First-principles data

formula; symmetry; functional; result
Sr2AuSi; P21/m; r2SCAN; "imaginary part of the interband dielectric function at 0.5 eV 10; imaginary part of the interband dielectric function at 0.75 eV 13; imaginary part of the interband dielectric function at 1 eV 13; imaginary part of the interband dielectric function at 1.25 eV 16; imaginary part of the interband dielectric function at 1.5 eV 23; imaginary part of the interband dielectric function at 2 eV 10"
ZrCuIn; Cmcm; r2SCAN; "imaginary part of the interband dielectric function at 0.5 eV 32; imaginary part of the interband dielectric function at 0.75 eV 25; imaginary part of the interband dielectric function at 1 eV 25; imaginary part of the interband dielectric function at 1.25 eV 24; imaginary part of the interband dielectric function at 1.5 eV 23; imaginary part of the interband dielectric function at 2 eV 20"
ZrPd4In3; P4/mmm; r2SCAN; "imaginary part of the interband dielectric function at 0.5 eV 35; imaginary part of the interband dielectric function at 0.75 eV 30; imaginary part of the interband dielectric function at 1 eV 26; imaginary part of the interband dielectric function at 1.25 eV 21; imaginary part of the interband dielectric function at 1.5 eV 16; imaginary part of the interband dielectric function at 2 eV 14"
BaAuAlGe2; I4mm; r2SCAN; "imaginary part of the interband dielectric function at 3 eV 12; imaginary part of the interband dielectric function at 5 eV 6.9"
CaInSn; P63/mmc; r2SCAN; "imaginary part of the interband dielectric function at 0.5 eV 1.9; imaginary part of the interband dielectric function at 0.75 eV 6.4; imaginary part of the interband dielectric function at 1 eV 10; imaginary part of the interband dielectric function at 1.25 eV 15; imaginary part of the interband dielectric function at 1.5 eV 25; imaginary part of the interband dielectric function at 2 eV 29"
Mg6Ir2Au; P-3m1; r2SCAN; "imaginary part of the interband dielectric function at 0.5 eV 57; imaginary part of the interband dielectric function at 0.75 eV 65; imaginary part of the interband dielectric function at 1 eV 42; imaginary part of the interband dielectric function at 1.25 eV 25; imaginary part of the interband dielectric function at 1.5 eV 17; imaginary part of the interband dielectric function at 2 eV 15"
CaZnGa6; P4/mmm; r2SCAN; "imaginary part of the interband dielectric function at 0.5 eV 110; imaginary part of the interband dielectric function at 0.75 eV 52; imaginary part of the interband dielectric function at 1 eV 41; imaginary part of the interband dielectric function at 1.25 eV 33; imaginary part of the interband dielectric function at 1.5 eV 23; imaginary part of the interband dielectric function at 2 eV 26"
CeB2C2; P4/mbm; r2SCAN; "imaginary part of the interband dielectric function at 3 eV 6.8; imaginary part of the interband dielectric function at 5 eV 5.6"